| Formula | Space group | System | Theory | Remark | Result |
|---|---|---|---|---|---|
| alpha-cristobalite SiO2 (101) surface carrying 4.9 × 10¹⁴ single silanols/cm² | - | band of the skeletal bend at N bonded to two C and Hf (mixed with the skeletal bend at Hf bonded to three N and two O; the 2nd highest in wavenumber of 3 such; 2 modes per cell) at the reacting site after the step O-H* + Hf(NEt2)4 → O-Hf(NEt2)3* + HNEt2, 1.6 nm² supercell | r2SCAN+rVV10 | such values missed their lab check in r2SCAN+rVV10; the product may have lower forms; less sure, as it couples to atoms that were held | ω_harm (lowest mode of the band) 477 cm⁻¹; harmonic wavenumber of the highest mode in the band 499 cm⁻¹ |
| Ti-doped 4H-SiC (P6₃mc, 1.3×10²¹ cm⁻³, 2.78% of C sites substituted) | - | neutral dopant in a periodic supercell, quasi-cubic site with 4 Si neighbors, undoped r2SCAN lattice parameters, C_s site symmetry, without SOC | HSE06 on r2SCAN geometries | not checked against measurements | shift of the fourth-lowest sublevel of the split conduction band minimum upon doping 0.705 eV; spectral weight of the fourth-lowest split conduction-band-edge level 15 % |
| reaction Mo((CH3)3CN)2(N(CH3)2)2* → Mo((CH3)3CN)(N(CH3)2)2* + (CH3)3CN* on Si-terminated Mo5Si3(110) | - | - | RPBE//rev-vdW-DF2 | - | transition-state level on the energy profile, with the gas-phase reactant as zero 2.52 eV |
| tungsten silicide (WSi2) | I4/mmm | unsupported (110) film with a thickness of 1.14 nm, made, 5 layers of atoms, upper face decorated with ordered chlorine adatoms (5.6 nm⁻²), J ∥ [1-1-1], T = 300 K | PBEsol on rescaled r2SCAN geometries | not checked against measurements | ballistic conductance per unit width for a Fermi level shift of -0.2 eV 6.19 G₀/nm; ballistic conductance per unit width for a Fermi level shift of -0.1 eV 7.05 G₀/nm; ballistic conductance per unit width for a Fermi level shift of +0.1 eV 6.21 G₀/nm; ballistic conductance per unit width for a Fermi level shift of +0.2 eV 5.63 G₀/nm |
| cassiterite (SnO2) | - | Ga_Sn–F_O center, charge +1, spin 1/2, about Cs symmetry, nucleus: O with 1 Ga at 2.18 Å and 2 Sn at 2.20 to 2.21 Å, with the most spin | HSE06 | - | ¹⁷O principal hyperfine coupling constant (smallest in magnitude) 78.3 MHz; intermediate-magnitude principal value of the ¹⁷O hyperfine tensor 79.0 MHz; ¹⁷O HFC principal value A_ii (greatest in magnitude) -317 MHz; core spin-polarisation contribution to A_iso(¹⁷O) 114 MHz |
| wurtzite GaN | - | As_N–As_N center, q = +1, S = 1/2, approximate Cs symmetry | PBEsol on HSE06 geometries | - | sum of As atomic spin populations 0.48 electrons; sum of Ga atomic spin populations 0.22 electrons; sum of N atomic spin populations 0.30 electrons |
| diamond cubic Si | - | Zn_Si–Sn_Si center, minimum-energy configuration at every charge state | HSE06 | - | charge-state -2 relaxation volume, Fermi level pinned to the valence band edge 13.4 Å3; Ω_rel for q = -2 with E_F at the conduction-band minimum 19.1 Å3; rate of change of the formation energy with equibiaxial tensile strain in (001), charge -2, Fermi level at the top of the valence band -103 meV/%; strain sensitivity of the defect formation energy under [110] uniaxial tensile stress, signed minimum over orientations (q = -2, Fermi level at VBM) -52 meV/%; formation energy change per unit tensile strain under [110] uniaxial stress, highest value over orientations, q = -2, E_F at the valence band maximum -44 meV/% |
| reaction Rh(EtCp)(CO)2* → Rh(EtCp)(CO)* + CO* on Rh(111) precovered with 7.6 CO per nm² | - | 1.57 nm² surface supercell | optB88-vdW//rev-vdW-DF2 | the same calculation in rev-vdW-DF2 missed its lab check on clean surfaces' barriers; any barrier to entering the layer is left out | transition-state level on the energy profile, with the gas-phase reactant as zero -3.00 eV |
| fluorinated wurtzite ZnO(10-10), with 11.9 F per nm² | - | O atom (in C5HF6O2; bonded to C, and to Zn of the surface) of reacted hexafluoroacetylacetone (enol) (split into C5HF6O2 (on Zn) and H (on O)), coverage 0.75 per nm² | r2SCAN ΔSCF on r2SCAN+rVV10 geometries | its lab check passed, but had no case like this; the surface is metastable, as it has a lower form; other products may be lower | BE(O 1s) relative to E_vac of the surface prior to adsorption (single-line experimental calibration) 538.27 eV; oxygen 1s core-electron binding energy shift (ΔCEBE) from the same level in the substrate 1.10 eV; initial-state O 1s chemical shift referenced to the substrate signal 0.19 eV; screening component of the substrate-referenced oxygen 1s binding-energy shift 0.91 eV |
| monoclinic HfO2 | - | Nb_Hf–N_O center, charge +1, spin 1/2, on the O site with 3 Hf at a mean 2.08 Å, about C1 symmetry, nucleus: O with 3 Hf at 2.02 to 2.16 Å, 2.8 Å from the atom with the most spin | r2SCAN on HSE06 geometries | this charge is never the stable one | ¹⁷O nuclear quadrupole coupling e²Qq/h 0.80 MHz; spin density integrated over the atom's Voronoi cell 0.032 electrons |
| MFM capacitor at V = 0 (film: Pca21 HfO2 (111), both electrodes: Ru (0001)) | - | 6 cation planes thick, hcp Ru strained to fit the film, abrupt single-domain model, polarization counted from cubic fluorite, with 1 O removed for each outermost cation at its top interface, at the top electrode | LDA on r2SCAN+rVV10 geometries | the same calculation in r2SCAN+rVV10 missed its lab check; includes any change in the interface's bonding | n-type SBH difference between polarization states (away from minus toward the electrode) 0.23 eV |
| one O atom on free-standing graphene with a six-atom hole (one ring) whose 6 rim atoms are replaced by O | - | - | HSE06-D3(BJ) on r2SCAN+rVV10 geometries | r2SCAN+rVV10 missed the one such barrier measured; the top is that of leaving the landing site, not of the opening itself; assumes that the spin changes freely; changing places with one of the sheet's atoms may be far easier; partly strain, at r2SCAN+rVV10's lattice constant | ΔE‡ for passage through the sheet (from the landing site) 3.20 eV |
| In-Ga-Zn oxide (amorphous, 2:1:3 metal atomic ratio) | - | O atom (neighbours Zn at 1.89 Å (which has 5 O), Ga at 1.92 Å (4 O), Zn at 1.97 Å (4 O), In at 2.45 Å (6 O); 3.93 Å from the defect) at an O vacancy (charge +2; the missing O was bonded to 2 In, 1 Ga and 1 Zn; nearest metals In at 2.2 Å, Ga at 2.3 Å, In at 2.3 Å, Zn at 2.9 Å and Zn at 3.4 Å), smeared by 1 eV, energy axis anchored to the peak position measured for ZnO | r2SCAN with half a core hole | such values missed their lab check; a learned potential made the glass; includes a lasting rearrangement of the glass | oxygen K-edge photoabsorption onset (defined by σ reaching 0.25 Mb) 531.61 eV; normalized first moment of the O K-edge XAS spectrum over 528–548 eV 539.04 eV; energy position of peak 1 of 3 in the O K-edge X-ray absorption near-edge structure 533.1 eV; O K-edge absorption peak energy (2nd of 3 peaks) 537.4 eV; O K-edge XAS peak energy E_peak (3rd of 3) 543.7 eV |
| amorphous In-Ga oxide (In:Ga = 1:2) | - | O atom (bonded to 1 In and 2 Ga; 3.12 Å from the defect) at interstitial H (charge -1; as H on metal; nearest metals Ga at 1.6 Å, In at 2.1 Å, Ga at 2.8 Å, Ga at 2.8 Å and Ga at 2.8 Å) | r2SCAN | not checked against measurements; a learned potential made the glass; usually not the lowest form at this charge; without the cell's charged background, about 0.2 eV higher per unit of positive charge; with the core hole its sign may differ | initial-state contribution to the O 1s binding energy shift from the average over O atoms in the defect-free film -0.46 eV; initial-state O 1s core-level binding energy shift relative to the same atom in the defect-free structure 0.04 eV |
| amorphous In-Ga-O with In:Ga = 3:1 | - | O atom (bonded to 2 In and 1 Ga; 3.62 Å from the defect) at interstitial H (charge -1; as H on metal; nearest metals In at 1.7 Å, In at 2.0 Å, In at 3.0 Å, In at 3.3 Å and In at 3.4 Å) | r2SCAN | not checked against measurements; a learned potential made the glass; usually not the lowest form at this charge; without the cell's charged background, about 0.2 eV higher per unit of positive charge; with the core hole its sign may differ | initial-state contribution to the O 1s binding energy shift from the average over O atoms in the defect-free film 0.11 eV; initial-state O 1s core-level binding energy shift relative to the same atom in the defect-free structure 0.01 eV |
| the reaction AlI3* → AlI2* + I* on Al/Sc-terminated Al3Sc(111) precovered with 2.5 Me-amd per nm² | - | 2.03 nm² cell, Me-amd: N,N'-dimethylacetamidinate | harmonic transition-state theory on r2SCAN+rVV10//rev-vdW-DF2 | the same calculation in rev-vdW-DF2 missed its lab check on clean surfaces' barriers; an adsorbed state may be short-lived; it may split as it lands; may be too fast, as any rise to the separated fragments isn't counted | log10 k_fwd (s⁻¹) at 200 °C 11.4; log10 k_fwd (s⁻¹) at 300 °C 11.6; log10 k_fwd (s⁻¹) at 400 °C 11.8 |
| self-standing graphene sheet | - | one impact of a neutral 15 eV Ar atom, incident along the normal, aimed at a point 0.1 Å from the highest C atom, on a line that passes 0.10 Å from C at the top and 1.36 Å from C at the top, slab at 0 K, at the moment of the greatest force on the projectile | r2SCAN molecular dynamics | one trajectory, not a mean | force on the incident particle 18.1 eV/Å; instantaneous distance of the projectile from the nearest carbon atom 1.79 Å; projectile position along the inward surface normal, with the highest host atom as zero -1.40 Å; projectile KE 3.23 eV |
| atomic O adsorbed on Ir(111) precovered with 1.2 (Cp) per nm² | - | 1.61 nm² cell | rev-vdW-DF2 | this method missed its lab check on clean surfaces | ΔE_form (ref. H2O(g) and H2(g)) 0.48 eV |
| hydroxylated bixbyite In2O3(111), with 3.4 bridging OH per nm² | - | etch step *In + *OH + HF(g) + H2O(g) → *In-F + H2O(g) + H2O(g) (HF turning OH into H2O, with H2O as the proton's relay), 1.78 nm² cell | r2SCAN+rVV10 | not checked against measurements; no saddle was found; the barrier from the intact adsorbed state is unknown | activation barrier with respect to the path's initial configuration 0.00 eV |
| initially clean Mo(100) surface with F at a coverage of 1.3 × 10¹⁴ cm⁻² | - | recoil ejection of F from the surface, T = 0 K, cell area A = 0.79 nm², E_recoil = 5.767 eV, outward and ⊥ surface, outermost F bound to 2 substrate Mo atoms, single trajectory | r2SCAN molecular dynamics | the fragment may still share charge with the slab where its flight was stopped | maximum force opposing ejection of the F atom 2.68 eV/Å; upward shift of the fluorine atom where the force is largest 0.54 Å; angle between the flight direction and the surface normal as the F comes clear 0 °; in-plane kinetic energy of F on leaving the surface 0.00 eV; kinetic energy of the substrate when F clears the surface 0.04 eV; max. displacement in the slab as the F gets clear 0.06 Å |
| clean GaAs(110) surface | - | neutral N atom on As's site, surface cell area 1.35 nm² | r2SCAN+rVV10 | - | QTAIM charge of the N atom in the top atomic layer -1.53 e; net Bader charge on the N atom in the second atomic layer -1.53 e; Bader charge of the N atom in the third atomic layer -1.51 e; QTAIM charge of the N atom in the fourth atomic layer -1.51 e; q_Bader(N), sixth atomic layer -1.51 e |
| gas-phase reaction SiH2FI + HF → SiH2F2 + HI | - | - | r2SCAN-D4//ωB97X-D3(BJ) | - | molar reaction enthalpy Δ_rH at T = 298 K -71.8 kJ/mol |
| initially bare cubic TaN(100), then modified (N replaced by 3 F: 1.3 per nm²) | - | recoil ejection of F from the surface, outward normal impulse on an outermost fluorine atom bound to 1 surface tantalum atom, recoil energy 6.3 eV, one trajectory in a 0.77 nm² simulation cell at 0 K | r2SCAN molecular dynamics | the fragment may still share charge with the slab where its flight was stopped | restoring force on F at 7.01 fs 3.35 eV/Å; restoring force on F at 15.27 fs 2.47 eV/Å; restoring force on F at 23.46 fs 1.65 eV/Å; restoring force on F at 34.96 fs 0.79 eV/Å; restoring force on F at 47.8 fs 0.45 eV/Å |
| reaction Ru(cymene)(chd)* + O* → Ru(cyclo[C(CH(CH3)2)CHCHC(CH2)CHCH])(chd)* + OH* on Ru(0001) precovered with 5.0 O per nm² | - | 1.59 nm² cell, chd: 1,3-cyclohexadiene, cymene: p-cymene | optB88-vdW//rev-vdW-DF2 | the same calculation in rev-vdW-DF2 missed its lab check on clean surfaces' barriers | activation barrier with respect to the separately adsorbed reactants 1.59 eV |
| zircon-type HfSiO4 | - | Sc_Hf | r2SCAN with HSE06 band edges + a polaron self-interaction correction | this method missed its lab check on levels | no-phonon line energy for electron trapping by the defect in charge state 0 6.32 eV; d_FC (electron capture, initial charge state 0) 1.11 eV; mean energy of the phonons coupled to electron capture by a center of charge 0 75 meV; lower bound on the electron–phonon coupling strength (Huang–Rhys S) for electron capture at defect charge 0 14.8; classical barrier for electron capture by multiphonon emission at a center of charge 0 6.11 eV; FWHM at 300 K of the luminescence from electron capture by a centre of charge 0 0.72 eV |
| pre-reaction complex of the gas-phase protolysis In(NH2)Cl2 + NH3 → In(NH2)2Cl + HCl | - | spin multiplicity 1 | ωB97X-D3(BJ) | - | hydrogen–chlorine distance for the bond that the reaction forms 3.16 Å; H-Cl Mayer bond order (bond formed by the reaction) 0.00 |
| BAs | F-43m | stretched equally in all directions within (100), thickness unconstrained | PBEsol | - | mean in-plane true stress σ_∥ (biaxial ε = 0.8%) 2.44 GPa; mean in-plane true stress σ_∥ (biaxial ε = 2%) 5.80 GPa; mean in-plane true stress σ_∥ (biaxial ε = 4%) 10.8 GPa; mean in-plane true stress σ_∥ (biaxial ε = 6%) 15.0 GPa; mean in-plane true stress σ_∥ (biaxial ε = 8%) 18.4 GPa; mean in-plane true stress σ_∥ (biaxial ε = 10%) 21.2 GPa |
| a-InGaZnO4 (cooling rate 3 K/ps) | - | O atom (bonded to 2 Ga and 1 Zn; 3.07 Å from the defect) at an O vacancy (charge 0; the missing O was bonded to 1 In, 1 Ga and 1 Zn; nearest metals Zn at 1.5 Å, In at 1.6 Å, Ga at 2.6 Å, Ga at 3.3 Å and In at 3.7 Å) | r2SCAN | not checked against measurements; a learned potential made the glass; with the core hole its sign may differ | initial-state contribution to the O 1s binding energy shift from the average over O atoms in the defect-free film -0.06 eV; initial-state O 1s core-level binding energy shift relative to the same atom in the defect-free structure -0.10 eV |
| 3C-SiC | - | Mo_Si, 3C polytype, charge +1, spin 1/2, about D2d symmetry, nucleus: Si with 4 C at 1.88 to 1.89 Å, 4.36 Å from the atom with the most spin, mean of 4 alike | r2SCAN on HSE06 geometries | - | spin density integrated over the atom's Voronoi cell 0.000 electrons |
| In-Ga-Zn oxide (amorphous, 1:1:4 metal atomic ratio) | - | O atom (bonded to 1 In, 1 Ga and 1 Zn; 1.70 Å from the defect) at interstitial H (charge -1; as a hydroxyl; nearest metals Zn at 2.4 Å, Ga at 2.6 Å, Zn at 2.6 Å, Ga at 2.7 Å and Zn at 2.8 Å) | r2SCAN | not checked against measurements; a learned potential made the glass; the structure isn't a minimum in HSE06; it may ionize in a larger cell; metals trap two of the electrons, and in HSE06 such forms are almost never as stable as charge +1; includes a lasting rearrangement of the glass; without the cell's charged background, about 0.2 eV higher per unit of positive charge; with the core hole its sign may differ | initial-state contribution to the O 1s binding energy shift from the average over O atoms in the defect-free film -0.27 eV; initial-state O 1s core-level binding energy shift relative to the same atom in the defect-free structure 0.09 eV |
| alpha-Al2O3 | R-3c | H_i–F_O center, net magnetization 1 μB (q = +3), 0 μB (q = +2), metastable geometry for q = +3 | DD-r2SCAN | the pair isn't bound at some charges | configuration-coordinate difference ΔQ between the q = +3 and q = +2 equilibrium geometries 1.70 amu^½ Å; largest atomic displacement between the +3 and +2 charge states 0.19 Å |
| w-AlN | - | Be_Al, charge state -1 | r2SCAN | such values missed their lab check | initial-state N 1s BE shift vs. the perfect crystal (avg. of 4 atoms, 1.8 Å from defect center) -0.95 eV; initial-state N 1s core-level shift ΔE_B with respect to the perfect crystal for the atom at 3.1 Å from the defect centre -0.62 eV |